Within transition-state theory on HSE06-D3(BJ)//r²SCAN+rVV10, tris(acetylacetonato)ruthenium adsorbed on amorphous HfO2 with 6.7 OH per nm² (2.39 nm² cell) (remark: not checked against measurements; one patch of a glass that a learned potential made) is found to have a Arrhenius activation energy of molecular desorption (250 °C) of 1.75 eV, a log10 of the rate constant of molecular desorption in s⁻¹ (150 °C) of 0.1, a log10 of the rate constant of molecular desorption in s⁻¹ (250 °C) of 4.1, a log10 of the rate constant of molecular desorption in s⁻¹ (350 °C) of 6.8 and a log10 of the rate constant of molecular desorption in s⁻¹ (450 °C) of 8.7.